Computed values

Crystal & Symmetry & Case & Functional & Remark & Result \\
\hline
zincblende zinc monoselenide & No. 216 & substitutional Sn on the Zn site, q = +2, n_def = 1 × 10²⁰ cm⁻³, no scattering by free carriers & PBEsol (partly with r2SCAN force constants) + T-matrix and Boltzmann transport & the same calculation in r2SCAN missed its lab check on dopants that give free carriers; the defect's scattering is probably a little low; the change in the bonds probably reaches beyond the atoms calculated & mean phonon scattering rate at 0.5 THz due solely to defect-induced IFC changes 0.029 ns⁻¹; mean phonon scattering rate at 1 THz due solely to defect-induced IFC changes 0.52 ns⁻¹; mean phonon scattering rate at 1.5 THz due solely to defect-induced IFC changes 9.9 ns⁻¹; mean phonon scattering rate at 2 THz due solely to defect-induced IFC changes 56 ns⁻¹; mean phonon scattering rate at 3 THz due solely to defect-induced IFC changes 15 ns⁻¹ \\
one gallium atom incorporated on the aluminum sublattice of NiAl at 2.1 Å below the Al/Ni-terminated (110) face & - & - & RPBE on rescaled rev-vdW-DF2 geometries & the same calculation in rev-vdW-DF2 missed its lab check on pure metals & substitution energy of Ga for Al (Ga referenced to gas-phase GaH3 minus 3/2 H2, Al to solid Al) -0.57 eV; segregation energy relative to the equivalent site 4.2 Å below the surface (negative if this site is favored) 0.00 eV \\
one Al atom on free-standing monolayer InSe with one Se vacancy in the upper face & - & at its deepest site & r2SCAN+rVV10 & a lower state that displaces an atom of the sheet isn't counted & total magnetization 1 μB \\
β-trisilicon tetranitride & - & substitutional Au on the Si site, net magnetization 1 μB (q = 0), 0 μB (q = -1) & DFT (r2SCAN) & the spin is unsure; such values missed their lab check & FWHM at 0 K of the luminescence from electron capture by a centre of charge 0 0.46 eV \\
the reaction CH2C(O)O* → CHC(O)O* + H* on Ru(10-11) & - & - & optB88-vdW//rev-vdW-DF2 & not checked against measurements & surface reaction energy ΔE, each adsorbate in its own cell 0.10 eV \\
a-InGaZnO4 at a low density of 5.53 g/cm³ & - & O atom (bonded to 3 Ga; 3.15 Å from the defect) at an O vacancy holding one H (charge +1; as H on metal; the missing O was bonded to 3 Ga and 1 Zn; nearest metals Ga at 2.1 Å, Zn at 2.2 Å, Ga at 2.4 Å, Ga at 2.5 Å and Ga at 3.1 Å) & DFT (r2SCAN) & not checked against measurements; a learned potential made the glass; the structure isn't a minimum in HSE06; without the cell's charged background, about 0.2 eV higher per unit of positive charge; with the core hole its sign may differ & initial-state ΔBE(O 1s) vs. the O mean in the defect-free film 0.47 eV; initial-state O 1s core-level shift (CLS) from the same atom's binding energy in the pristine structure 0.27 eV \\
the gas-phase dissociative ionization e⁻ + CuCl(thf) → CuCl⁺ + THF + 2 e⁻ & - & thf: tetrahydrofuran & ωB97M-V//ωB97X-D3(BJ) & not checked against measurements & thermochemical threshold at 0 K 11.44 eV \\
fluorinated m-HfO2(-111) with 18.3 F/nm² & - & ligand transfer F* + Si(CH3)4 → CH3* + SiF(CH3)3, which hands CH3 to a top Hf atom (originally bonded to 5 F and 3 O), in-plane supercell area: 1.31 nm2 & rev-vdW-DF2//r2SCAN+rVV10 & r2SCAN+rVV10 missed its lab check on barriers; a higher saddle may lie on the way; other bonds change too; the starting site has a lower form; the surface is metastable, as it has a lower form & activation energy Ea, referenced to the adsorbed state 1.66 eV; ETS − E_separated reactants 1.36 eV; reverse barrier from the adsorbed products 0.77 eV \\
copper & No. 225 & kink in a close-packed, triangular-microfaceted step of type B bounding the (111) terrace, no reconstruction, (9 11 5) vicinal surface with 7.3 Å wide terraces and a kink-kink distance of 6.3 Å, average for 9-fold coordinated Cu atoms (neighbors within 3.03 Å) & DFT-PBEsol & - & z − z_bulk (z along the outward normal of the vicinal surface) -0.01 Å; mean signed deviation of bond lengths from their bulk values -0.6 %; centre of gravity of the occupied d states referenced to the Fermi energy -2.58 eV \\
(21-34) twinning boundary in Re (hcp) & - & - & DFT (r2SCAN) & - & minimum Re–Re separation 2.47 Å \\
(110)-oriented MgF2 surface & - & reaction Mg* + 2 F* + 2 Ga(NMe2)3(g) → Mg vacancy + Mg(NMe2)2(g) + 2 GaF(NMe2)2(g) at a top Mg atom (originally bonded to 5 F), in-plane supercell area: 1.58 nm2 & RPBE//r2SCAN+rVV10 & r2SCAN+rVV10 missed its lab check on which materials etch & overall ΔE per removed atom 5.43 eV \\
gaseous SiH2Br2 & - & name: dibromosilane & CCSD(T)//ωB97X-D3(BJ) & not checked against measurements & EA (adiabatic) 0.66 eV; anion vertical electron detachment energy (VEDE) 2.56 eV \\